DFT-HSE06 predicts that RbSrCl2Br(101) in P4/mbm (9.4 Å film) has an IP of 7.47 eV.
DFT-r2SCAN predicts that RbCl2(100) in I4/mmm (11.2 Å film) has a calculated electronic band gap of 1.67 eV.
MACE-MPA-0 (machine-learned potential) predicts that the (10-11) surface of Ta6Co7 in R-3m (4.1 Å film) has a γ_surf of 2.89 J/m2.
DFT-r2SCAN gives a V_Ag^0 center in LaNiAgSi2 in P4/nmm (30-atom cell) an average nearest-neighbor outward relaxation at the defect site of 0.003 angstrom and a largest host-atom relaxation distance of 0.051 angstrom.
DFT-HSE06 gives CaCuF5 in C2/c (remark: not the ground state) a calculated maximum bandgap in the neighbourhood of the Fermi energy of 4.689 eV, a calculated gap between the highest occupied and lowest unoccupied levels of 2.563 eV and a maximum spin magnetic moment on a single atom of 1.344 μ_B.
DFT-r2SCAN predicts that RbCl2F(110) in P4/mmm (11.2 Å film) has an electron affinity (EA) of 3.67 eV.
DFT-r2SCAN predicts that Cs2Pb2STe2 in C2/m has a harmonic average of the effective mass of holes over crystal directions of 1.210 m0.
DFT-r2SCAN predicts that a V_Cl^0 center (site 2 of 3) in RbCuCl3 (rubidium copper trichloride) in C2/c (40-atom cell, from the pure elements) has a defect formation enthalpy ΔH_f of 1.32 eV.
DFT-HSE06 predicts that K2CdGeS4 in I-42m has a formation energy from the elements of -0.93 eV per atom.
r2SCAN+D3(BJ) predicts that a Zr_In center (site 2 of 6) in In2NP in P3m1 (1 in 18) (remark: doubtful: it includes the strain energy of another functional's geometry) has a substitution energy E_sub of -1.70 eV.
DFT-PBEsol predicts that a Pd_Al center (next to 9 Al and 3 Mn) in γ2-Mn5Al8 in R3m (1 in 16) has a substitution energy E_sub of -1.34 eV.
DFT-PBEsol predicts that Cd3ZnSe3Te(010) in Cm (8.6 Å film) has a γ_surf of 0.26 J/m2.
DFT-r2SCAN gives Y2Ni4GaGe3 in P-4m2 a density of electronic states g(E) within roughly 0.4 eV on either side of the Fermi level of 0.571 states/eV per atom.
DFT-r2SCAN gives the (10-10) surface of HfNiAl in P-62m (5.9 Å film) a density of electronic states g(E) within roughly 0.2 eV on either side of the Fermi level of 0.755 states/eV per atom.
WC gives BaCaZn in P4/mmm (remark: doubtful: it includes the strain energy of another functional's geometry) a formation energy from the elements of -0.11 eV per atom.
DFT-PBEsol gives Ba4Ag2Ga in R-3m a density of electronic states g(E) within roughly 0.4 eV on either side of the Fermi level of 0.811 states/eV per atom.
r2SCAN+D3(BJ)-ATM predicts that Ti2IrAl8 in P4/mmm has a density of electronic states g(E) within roughly 0.4 eV on either side of the Fermi level of 0.423 states/eV per atom.
DFT-r2SCAN predicts that Hf2CoCuGe2 in P3m1 has a calculated electronic band gap of 0.00 eV.
r2SCAN+D3(BJ) gives WPt12 in Im-3 (remark: doubtful: it includes the strain energy of another functional's geometry) a formation energy from the elements of -0.06 eV per atom.
PET-OMat-S (machine-learned potential) predicts that BaSr2Au6 in P6/mmm (remark: without LO-TO splitting) has a maximum zone-center phonon frequency (no LO-TO splitting) of 130 cm^-1.
optB88-vdW gives P substituting for Se in Ba3In2O5Se in P4/mmm (1 in 4) a calculated gap between the highest occupied and lowest unoccupied levels of 0.000 eV.
DFT-r2SCAN predicts that Pt2NiAgAl6(11-20) in P3m1 (6.3 Å film) has an average nearest-neighbor distance of 2.481 angstrom, a film thickness measured between the outermost atomic centers of 4.366 angstrom and a shortest interatomic distance d_min of 2.359 angstrom.
HSE12s gives a Se_S center (site 1 of 2) in Zr3S2Te4 in P3m1 (25% Se) a density of electronic states g(E) within roughly 0.4 eV on either side of the Fermi level of 0.157 states/eV per atom.
DFT-PBEsol predicts that Ag substituting for Ni (next to 4 Fe, 4 Ni and 4 Zn) in FeNi4Zn3 in P4/mmm (25% Ag) has a density of electronic states g(E) within roughly 0.4 eV on either side of the Fermi level of 0.529 states/eV per atom, a spin polarisation of the electronic states near the Fermi level of -31.69 %, a total spin magnetic moment of the cell of 3.029 μ_B and a maximum spin magnetic moment on a single atom of 2.713 μ_B.